At the HSE06 on r²SCAN geometries level, a Zn atom (bonded to 4 O at 1.93 to 2.16 Å) (the higher in coupling of 2 such) in amorphous In-Ga-Zn oxide (In:Ga:Zn = 2:1:3) (defect-free, quenched sample 6) (remark: such values missed their lab check; a learned potential made the glass) shows a ⁶⁷Zn quadrupolar coupling constant C_Q of 22.3 MHz. According to r²SCAN+rVV10, an isolated Ag adatom on Rh(111) under 3% biaxial tensile strain (remark: not checked against measurements; the slab's magnetism may be an artefact) has a ΔE_hop, easy direction of 0.094 eV. According to TASK, an As vacancy with added F near the interface of Al2O3 on As-terminated In0.5Ga0.5As(001) (1.1 Å into the In0.5Ga0.5As from interface 1, the upper As-terminated (001) face of In0.5Ga0.5As against Al2O3) (remark: one site in one model; a metastable level in HSE06; the same calculation in HSE06 missed its lab check) has an energy of the +2/+1 transition level relative to the valence-band edge of In0.5Ga0.5As of 0.57 eV and an energy of the +1/0 transition level relative to the valence-band edge of In0.5Ga0.5As of 0.18 eV. At the PBE0-D3(BJ)//ωB97X-D3(BJ) level, the gas-phase dissociative electron attachment e⁻ + Ti(vinyl)(NMe2)3 → Ti(NMe2)3 + C2H3⁻ (remark: not checked against measurements) shows a thermodynamic threshold (T = 0 K) of 2.54 eV.